transition-state theory on ωB97M-V//r²SCAN+rVV10 gives the reaction O-[C3H9Si]* + TiI4 → O-TiI3* + [C3H9Si]I at a full inhibitor layer of (dimethylamino)trimethylsilane (bound by SiMe3(NMe2) + H* → SiC3H9* + C2H7N; 2.8 per nm²) on a-SiO2 slab with 4.1 surface OH per nm² (1.45 nm² periodic slab, gas held at 10 Pa) (remark: not checked against measurements; one patch of a glass that a learned potential made; the slab has a lower form; with estimated vibrations) a log10 of the rate constant of the reaction from the adsorbed state in s⁻¹ (400 °C) of -4.2.

r²SCAN+rVV10 gives bis(ethylcyclopentadienyl)ruthenium adsorbed on a full inhibitor layer of aniline (bound by aniline → C6H6N* + ½ H2; 3.5 per nm²), less one molecule per cell, on (110)-oriented W with a (2×1) superstructure of O in threefold hollows (one O per two surface W atoms) (in-plane cell area 1.70 nm²) a shortest distance from the molecule's H to an inhibitor's H of 1.83 Å, a height of the precursor's Ru above the undisturbed layer's top heavy atom of 0.6 Å and a net Bader charge of the adsorbed molecule of 0.01 e.